DFT results

Compound  Method  Remark  Adsorption energy from the free atom (negative if bound) [eV]
a single Ru adatom on Rh(111) under 3% of biaxial compression  RPBE  the same calculation in r2SCAN+rVV10 missed its lab check on metal adatoms  -3.877
lone Mo adatom on the W-alloyed Ta(110) surface, with W in 25% of top-layer sites  DFT (PBEsol)  the same calculation in r2SCAN+rVV10 missed its lab check on metal adatoms; the added element's arrangement is assumed  -6.194
one adsorbed Ni atom on an Co(0001) substrate  RPBE  the same calculation in r2SCAN+rVV10 missed its lab check on metal adatoms  -3.274
lone Co adatom on the Mn-alloyed Cu(100) surface, with Mn in 25% of top-layer sites  RPBE  the same calculation in r2SCAN+rVV10 missed its lab check on metal adatoms; the added element's arrangement is assumed  -2.839